Calculations on Se (Pmc21) (at 1.5 GPa) with MACE-MPA-0 (machine-learned potential) (remark: doubtful: it includes the strain energy of another functional's geometry) yield a ΔH relative to P3121 of 33.47 meV/atom. Calculations on stishovite (SiO2) (P42/mnm) (at 9 GPa) with non-SCC DFTB (tight binding) yield a ΔH relative to P3121 of -39.94 meV/atom.